crystal  space group  system  method  remark  result
V6MoFe  Cmmm  -  LAK  -  mean density of states in a window of roughly ±0.2 eV centred on EF 1.061 states/eV per atom
molybdenum diarsenide  C2/m  +2% biaxial strain in the (010) plane  hybrid DFT (HSE06)  -  mean density of states in a window of roughly ±0.2 eV centred on EF 0.182 states/eV per atom
IrRhSi2  P21/m  -0.5% biaxial strain in the (010) plane  OFR2  doubtful: the average over energy may be far from the value at the Fermi level itself, and can even change the other way  mean density of states in a window of roughly ±0.2 eV centred on EF 0.367 states/eV per atom
SrPd2Si2  P4/nmm  -  MS-B86bl  -  mean density of states in a window of roughly ±0.2 eV centred on EF 0.443 states/eV per atom
Pt5Ir4  I4/mmm  -  SOGGA11  -  mean density of states in a window of roughly ±0.2 eV centred on EF 1.403 states/eV per atom
NiPd2Si4  C2/m  +0.8% uniaxial strain along [100]  DFT (r2SCAN)  -  mean density of states in a window of roughly ±0.2 eV centred on EF 0.323 states/eV per atom; strain-induced change in total energy 0.273 meV atom⁻¹; σ (uniaxial, tension positive) 0.832 GPa
Ba4O3  R-3m  at 1 GPa  DFT (r2SCAN)  -  mean density of states in a window of roughly ±0.2 eV centred on EF 0.356 states/eV per atom
PtCu6  R-3  -  optB88-vdW  -  mean density of states in a window of roughly ±0.2 eV centred on EF 0.296 states/eV per atom
InZn2MnN  P4/mmm  -  DFT (r2SCAN)  -  mean density of states in a window of roughly ±0.2 eV centred on EF 0.368 states/eV per atom; spin polarization around the Fermi energy 5.24 %; largest on-site spin moment 3.817 Bohr magnetons
blue gold (In2Au)  -  +3% biaxial strain in the (110) plane, other dimensions held  DFT (PBEsol)  -  mean density of states in a window of roughly ±0.2 eV centred on EF 0.350 states/eV per atom; mean magnitude of the group velocity on the Fermi surface 11.54 10⁵ m/s; mean in-plane stress (negative in compression) 3.954 GPa
C2CuN2Se2  C2/m  at 1 GPa  SOGGA11  doubtful  mean density of states in a window of roughly ±0.2 eV centred on EF 0.403 states/eV per atom; largest on-site spin moment 0.000 Bohr magnetons
Sn2NbTaY2  P-4m2  -  DFT (r2SCAN)  -  mean density of states in a window of roughly ±0.2 eV centred on EF 0.943 states/eV per atom